triclinic ZrS2Br2 (space group No. 2), ultrathin sheet, 1 layer
functional: r2SCAN+D3(BJ)
IP: 6.43 eV

cadmium selenide (CdSe), (10-10)-oriented slab, about 11 Å thick, with S for the outermost Se
functional: DFT (PBEsol)
IP: 5.86 eV